Simulation summary

Q: What does DFT-r2SCAN give for BiIn₂Ni₃ [P6/mmm]?
A: The N(E) within ~0.2 eV of E_F is 0.657 states/eV per atom.

Q: What does r²SCAN+D3(BJ) give for disilicon hexabromide [R3̄] (at p = 1 GPa) (remark: without LO-TO splitting)?
A: The maximum zone-center phonon frequency (no LO-TO splitting) is 565 cm-1.

Q: What does PET-MAD-S 1.6 (machine-learned potential) give for Cd₄STe₄Zn [R3m]?
A: The average volume per atom is 31.7 Å³/atom.

Q: What does MS1 give for Mo₂Si₃Ti [Amm2]?
A: The N(E) within ~0.2 eV of E_F is 0.140 states/eV per atom.

Task: estimate the DFT-r2SCAN result for NbSe₁₂Y₆ [R3̄].
Answer: frequency of the lowest Γ-point optical mode (negative values denote imaginary frequencies) -47.09 cm-1

Task: estimate the DFT-HSE06 result for K₂Li₂O₄Th [C2/m] (-0.75% equibiaxial strain in (001)).
Answer: theoretical direct band gap 4.635 eV

Q: What does DFT-HSE06 give for Al₄Ti₅Y [P4/mmm]?
A: The theoretical band gap is 0.00 eV.

Task: estimate the DFT (LDA) result for AsBrSe [P2₁/m].
Answer: bulk modulus K 29 GPa

Q: What does DFT-PBEsol give for NNi₂PtZn [P4/mmm]?
A: The N(E) within ~0.4 eV of E_F is 0.704 states/eV per atom, the shear modulus (VRH average) is 65.32 GPa, the Young's modulus (Voigt–Reuss–Hill average) is 177.8 GPa, the elastic constant C11 is 383.6 GPa, the elastic constant C12 is 190.0 GPa and the elastic constant C13 is 157.1 GPa.

Q: What does DFT-r2SCAN give for MgSnP2 [I-42d] (+2.4% uniaxial strain along [110])?
A: The theoretical direct band gap is 1.672 eV.

Task: estimate the PBEsol+SOC result for Al3P2As [P3m1].
Answer: directional harmonic mean hole mass ⟨1/m_h*⟩⁻¹ 0.323 m0

Task: estimate the DFT-r2SCAN result for AgCaNi₂Zn₂ [P3̄m1].
Answer: frequency of the lowest Γ-point optical mode (negative values denote imaginary frequencies) 91.30 cm-1

Task: estimate the HSE06+D3(BJ) result for TiMoSSe3 [P3m1] (-0.8% biaxial strain in the (0001) plane).
Answer: theoretical band gap 0.00 eV

Q: What does DFT-PBEsol give for MgZn4S5 [I-4] (on the lattice of MgZn4Se5)?
A: The static relative permittivity is 11.0.

Task: estimate the DFT-PBEsol result for O₆RuSr₂Ti [I4/m].
Answer: N(E) within ~0.2 eV of E_F 0.285 states/eV per atom, spin polarisation in the vicinity of the Fermi level -47.50 % and maximum spin magnetic moment on a single atom 1.133 μB

Q: What does SOGGA11 give for Al₃Cu [Pm3̄n]?
A: The average volume per atom is 16.0 Å³/atom.